Calculated properties

DFT-PBEsol predicts that Li2MnO2F in Cc, #9 has a unit-cell parameter a of 5.061 Å, a lattice constant b of 8.743 Å, a length of lattice vector c of 5.053 Å, a crystal density of 3.799 g/cm³, a mean nearest-neighbor separation of 1.936 Å and a β (conventional cell) of 110.5 deg.